DFT results

At the r2SCAN meta-GGA level, an In atom (bonded to 5 O; 3.69 Å from the defect) at an O vacancy (charge +2; the missing O was bonded to 3 In; nearest metals In at 2.2 Å, In at 2.5 Å, Ga at 2.7 Å, Zn at 2.7 Å and Zn at 2.8 Å) in amorphous indium gallium zinc oxide with an atomic ratio of In:Ga:Zn = 2:1:1 (remark: not checked against measurements; a learned potential made the glass; includes a lasting rearrangement of the glass; without the cell's charged background, about 0.2 eV higher per unit of positive charge; with the core hole its sign may differ) shows an In 1s BE shift (initial state only) vs. mean In BE of the defect-free film of 0.53 eV and an initial-state indium 1s core-electron binding energy minus that of the same atom without the defect of 0.23 eV.

According to transition-state theory on r2SCAN+rVV10, the reaction Si-O + H2O → Si-OH + H-O of one molecule with one Si-O bond in glassy HfSiO$_4$ (at one 1.61 Å bond picked as typical, with the attacked Si bonded to 4 O, and the leaving O to 1 Si and 2 Hf at angles of 96° and 159° to the bond) (remark: not checked against measurements; a learned potential made the glass; other bonds change too; includes the molecule's move from another atom, where it may react more easily; rough, as the saddle's unstable mode wasn't resolved; the attacked bond doesn't fully break; no tunnelling or back reaction) has a pre-exponential factor including the ZPE term at 25 °C (log10 of the value in s⁻¹) of 13.2, a pre-exponential factor including the ZPE term at 400 °C (log10 of the value in s⁻¹) of 12.9 and a pre-exponential factor including the ZPE term at 900 °C (log10 of the value in s⁻¹) of 12.9.

At the r2SCAN+rVV10 level, surface-hydroxylated bixbyite In$_2$O$_3$(111) (3.4 × 10¹⁴ bridging OH/cm²) after HCl uptake of 3.4 × 10¹⁴ cm⁻² (1.78 nm² cell) (remark: a rebuilt layer, which a real surface needn't reach; from a provisional projection) shows an ICOHP_avg,before of retained In–O back bonds for surface In that ends up bonded to 1 added Cl of -3.60 eV and a ⟨ICOHP⟩ of intact In–O backbonds, after modification, surface In with 1 added Cl of -3.42 eV.

At the r2SCAN+rVV10 level, wurtzite AlN with 8.33% of the anions replaced by P (stress-free, Al48P4N44 cell, single domain) (remark: not checked against measurements) shows a stiffness coefficient C11 of 367 GPa, a stiffness coefficient C12 of 133 GPa, a stiffness coefficient C13 of 97 GPa, a stiffness coefficient C33 of 359 GPa and a stiffness coefficient C44 of 109 GPa.

According to DD-PBE0 on r2SCAN geometries, an interstitial K atom in a-SiOₓ (x = 1.5) (charge +1, Fermi level at mid-gap, mean over cells' lowest sites) (remark: not checked against measurements; the glass is a bond-switching model) has a solution energy (atomic K reference) of -2.43 eV.

At the PBEsol ΔSCF on r2SCAN+rVV10 geometries level, a C atom (in C9H24HfN3; bonded to 3 H and C; one of 3 alike) of the adsorbed product of the step Si-H* + Hf(NEtMe)4 → Si-Hf(NEtMe)3* + HNEtMe on Si$_{0.5}$Ge$_{0.5}$(100)-(2×1):H with one H per dimer atom (coverage 0.82 per nm²) (remark: not checked against measurements; one random arrangement of the alloy; the product may have lower forms) shows a C 1s core-level shift (CLS) relative to the C atom with 3 H and one C as nearest neighbors in the free Hf(NEtMe)4 molecule of -0.26 eV.

At the r2SCAN meta-GGA level, interstitial Al in organosilicate glass (SiCOH) with a CH3/Si ratio of 2/3 (charge +1, mean over cells' lowest sites) (remark: this method missed its lab check; the glass is a bond-switching model) shows a nearest-neighbor distance of Al of 1.56 Å.

At the HSE06 hybrid DFT level, a tungsten-on-hafnium substitution (W$_\text{Hf}$) in monoclinic HfO$_2$ (net spin 2 μB at charge 0 and 3 μB at charge -1) (remark: such values missed their lab check) shows a lattice relaxation energy in charge state 0, starting from the relaxed structure of charge state -1 of 1.40 eV, a S (q = 0, from the q = -1 geometry) of 38, an effective phonon energy at charge 0, 0/-1 configuration coordinate of 32 meV and an effective phonon energy at charge -1, 0/-1 configuration coordinate of 25 meV.